Simulation summary

DFT (r2SCAN) run on CaEuRh2Sn4 (Amm2) finished: principal EFG component V_zz at the Ca site = -2.31 ×10²¹ V/m², EFG asymmetry parameter η at the Ca site = 0.72, Ca quadrupolar coupling constant C_Q (absolute value) = 2.28 MHz, highest-frequency Ca NQR line = 0.461 MHz, principal EFG component V_zz at the Eu site = -10.9 ×10²¹ V/m², EFG asymmetry parameter η at the Eu site = 0.88
DFT (r2SCAN) run on Mg2CdAs2 (P3m1) finished: principal EFG component V_zz at the Cd site = 0.95 ×10²¹ V/m², EFG asymmetry parameter η at the Cd site = 0.00
DFT (r2SCAN) run on Ti5Ru4Cu (P4/mmm) finished: principal EFG component V_zz at the Cu site = -0.82 ×10²¹ V/m², EFG asymmetry parameter η at the Cu site = 0.00, Cu quadrupolar coupling constant C_Q (absolute value) = 4.35 MHz, highest-frequency Cu NQR line = 2.18 MHz
DFT (r2SCAN) run on Rb2Li2GeO4 (P-1) finished: principal EFG component V_zz at the Ge site = -5.18 ×10²¹ V/m², EFG asymmetry parameter η at the Ge site = 0.93, Ge quadrupolar coupling constant C_Q (absolute value) = 24.5 MHz, highest-frequency Ge NQR line = 3.79 MHz
DFT (r2SCAN) run on ZrNbCu2Sn4 (P4mm) finished: principal EFG component V_zz at the Zr site = -1.84 ×10²¹ V/m², EFG asymmetry parameter η at the Zr site = 0.00, Zr quadrupolar coupling constant C_Q (absolute value) = 7.81 MHz, highest-frequency Zr NQR line = 2.34 MHz, principal EFG component V_zz at the Nb site = -5.57 ×10²¹ V/m², EFG asymmetry parameter η at the Nb site = 0.00
r2SCAN+rVV10 run on Y3AlSe6 (Cmc21) finished: principal EFG component V_zz at the Al site = 0.88 ×10²¹ V/m², EFG asymmetry parameter η at the Al site = 0.82, Al quadrupolar coupling constant C_Q (absolute value) = 3.13 MHz, highest-frequency Al NQR line = 0.853 MHz
r2SCAN+U run on Na2NiCoF6 (P2_1/c) finished: principal EFG component V_zz at the Na site = -0.64 ×10²¹ V/m², EFG asymmetry parameter η at the Na site = 0.51, Na quadrupolar coupling constant C_Q (absolute value) = 1.62 MHz, highest-frequency Na NQR line = 0.842 MHz, principal EFG component V_zz at the Ni site = 0.157 ×10²¹ V/m², EFG asymmetry parameter η at the Ni site = 0.62
DFT (r2SCAN) run on La2CSe (R-3m) finished: principal EFG component V_zz at the La site = 0.51 ×10²¹ V/m², EFG asymmetry parameter η at the La site = 0.00, La quadrupolar coupling constant C_Q (absolute value) = 2.55 MHz, highest-frequency La NQR line = 0.547 MHz, principal EFG component V_zz at the C site = 0.40 ×10²¹ V/m², EFG asymmetry parameter η at the C site = 0.00
DFT (r2SCAN) run on Y3AuO (Cmcm) finished: principal EFG component V_zz at the O site = 0.79 ×10²¹ V/m², EFG asymmetry parameter η at the O site = 0.63, O quadrupolar coupling constant C_Q (absolute value) = 0.487 MHz, highest-frequency O NQR line = 0.137 MHz
r2SCAN+rVV10 run on C15H12BrNO (P2_1) finished: principal EFG component V_zz at the O site = -15.9 ×10²¹ V/m², EFG asymmetry parameter η at the O site = 0.09, O quadrupolar coupling constant C_Q (absolute value) = 9.85 MHz, highest-frequency O NQR line = 2.95 MHz, principal EFG component V_zz at the N site = -7.39 ×10²¹ V/m², EFG asymmetry parameter η at the N site = 0.31
DFT (r2SCAN) run on Sc2Au4ZnAl (R-3m) finished: principal EFG component V_zz at the Sc site = 0.05 ×10²¹ V/m², EFG asymmetry parameter η at the Sc site = 0.00, Sc quadrupolar coupling constant C_Q (absolute value) = 0.278 MHz, highest-frequency Sc NQR line = 0.060 MHz, principal EFG component V_zz at the Zn site = -0.01 ×10²¹ V/m², principal EFG component V_zz at the Al site = -0.19 ×10²¹ V/m²
DFT (r2SCAN) run on TmNiGe3 (Cmmm) finished: principal EFG component V_zz at the Ni site = -3.20 ×10²¹ V/m², EFG asymmetry parameter η at the Ni site = 0.18, Ni quadrupolar coupling constant C_Q (absolute value) = 12.5 MHz, highest-frequency Ni NQR line = 6.30 MHz